Calculated properties

electron-impact fragmentation of PtF2 gas into the cation PtF⁺ and the atomic anion F⁻ by PBE0-D3(BJ)//ωB97X-D3(BJ) (remark: not checked against measurements; a ground state's spin is unsure) → thermochemical threshold energy at 0 K 11.14 eV
gas-phase dissociative ionization e⁻ + MoO2Cl2(OMe2) → MoO2Cl(OMe2)⁺ + Cl + 2 e⁻ by r2SCAN-D4//ωB97X-D3(BJ) (remark: not checked against measurements) → thermochemical threshold energy at 0 K 10.73 eV
gas-phase dissociative electron attachment e⁻ + ZnMe(dmae) → Zn(dmae)⁻ (rearranged) + CH3, dmae: 2-dimethylaminoethoxo by B2GP-PLYP-D3(BJ)//ωB97X-D3(BJ) (remark: not checked against measurements) → thermochemical threshold energy at 0 K 1.95 eV
gas-phase dissociative ionization e⁻ + Al(iBu)2 → Al(iBu) + iBu⁺ (rearranged) + 2 e⁻ by ωB97M-V//ωB97X-D3(BJ) (remark: not checked against measurements) → thermochemical threshold energy at 0 K 8.03 eV
the gas-phase dissociative ionization e⁻ + SnCl2I2 → SnClI2⁺ + Cl + 2 e⁻ by PBE0-D3(BJ)//ωB97X-D3(BJ) (remark: not checked against measurements) → thermochemical threshold energy at 0 K 11.35 eV
the gas-phase dissociative electron attachment e⁻ + RuO2H2 → Ru(O)H2⁻ + O by r2SCAN-D4//ωB97X-D3(BJ) (remark: not checked against measurements) → thermochemical threshold energy at 0 K 4.11 eV
SO2F⁻ formation by electron attachment to gas-phase SO2F2 with loss of a neutral fluorine atom by ωB97M-V//ωB97X-D3(BJ) (remark: not checked against measurements) → thermochemical threshold energy at 0 K 0.62 eV
gas-phase dissociative ionization e⁻ + AlCl3(NCMe) → AlCl2(NCMe) + Cl⁺ + 2 e⁻, NCMe: acetonitrile by PBE0-D3(BJ)//ωB97X-D3(BJ) (remark: not checked against measurements) → thermochemical threshold energy at 0 K 18.15 eV
the gas-phase ion-pair formation e⁻ + HCOOMe → O2CH⁻ + CH3⁺ + e⁻, parent molecule: methyl formate by B2GP-PLYP-D3(BJ)//ωB97X-D3(BJ) (remark: not checked against measurements) → thermochemical threshold energy at 0 K 10.04 eV
dissociative (e,2e) ionization of gas-phase Sn(SiH3) to SiH3⁺ and neutral Sn by r2SCAN-D4//ωB97X-D3(BJ) (remark: not checked against measurements; an atom's spin-orbit lowering may be too small) → thermochemical threshold energy at 0 K 10.43 eV
appearance of H⁺ from gaseous BH(AsH3) under electron impact (co-products: B(AsH3) + 2 e⁻) by r2SCAN-D4//ωB97X-D3(BJ) (remark: not checked against measurements; a ground state's spin is unsure; a species has a lower, rearranged form; the neutral has a lower form) → thermochemical threshold energy at 0 K 17.46 eV
gas-phase dissociative electron attachment e⁻ + ZnMe(SiCl3) → Zn(SiCl3)⁻ + CH3 by r2SCAN-D4//ωB97X-D3(BJ) (remark: not checked against measurements) → thermochemical threshold energy at 0 K 0.59 eV